Calculated properties

Sb [Cmce]; r2SCAN+rVV10; unscreened plasma energy of free electrons 1.70 eV; least unscreened plasma energy over polarisations 1.59 eV; lowest plasmon 15.85 eV; sunlight absorbed by an opaque piece 46 %; daylight through a 10 nm film 12 %; width of hyperbolic range 0.00 eV
Chevrel-phase Mo3S4; DFT (r2SCAN); unscreened plasma energy of free electrons 1.67 eV; lowest plasmon 22.35 eV; sunlight absorbed by an opaque piece 59 %; daylight through a 10 nm film 32 %; width of hyperbolic range 0.00 eV; mean interband ε2 from 800 to 2500 nm 13
BaLa2NiO5 [Immm, orthorhombic]; r2SCAN+U; distance to the next valence band of its spin 0.11 eV
ZrTi2NiPd3As4 [Pm]; DFT (r2SCAN); states at the Fermi level per eV per atom of its element (Zr 4d) 0.18; states at the Fermi level per eV per atom of its element (Ti 3d) 0.34; states at the Fermi level per eV per atom of its element (Ni 3d) 0.13; states at the Fermi level per eV per atom of its element (Pd 4d) 0.076; states at the Fermi level per eV per atom of its element (As 4s) 0.003; states at the Fermi level per eV per atom of its element (As 4p) 0.067